We ran MS-PBEl on the (110) surface of HfTi2C2N in I4mm (8.8 Å film) (remark: doubtful: it includes the strain energy of another functional's geometry) and found that its surface energy is 1.38 J/m2.
When a substitutional Tl impurity at the Cd site (Tl_Cd) in SnAl2CdO6 in R3 (site fraction 1/7) is calculated with r²SCANh, the theoretical widest gap near the Fermi level is 2.469 eV and the largest spin moment on one atom is 0.284 μB.